Formula  Space group  Theory  Result
Mn6NaK4Sb6  I4/mmm, tetragonal  PBE  maximum atomic magnetic moment μ_max 3.86 μ_B; μ_0M_s 0.00 T; unsigned degree of spin polarisation at E_F 0.0 %; lowest energy among non-FM spin configurations, referenced to FM -298 meV per magnetic atom
CrO(OH)  Pnma  r2SCAN+U+rVV10  maximum atomic magnetic moment μ_max 2.44 μ_B; μ_0M_s 1.08 T; lowest energy among non-FM spin configurations, referenced to FM 1 meV per magnetic atom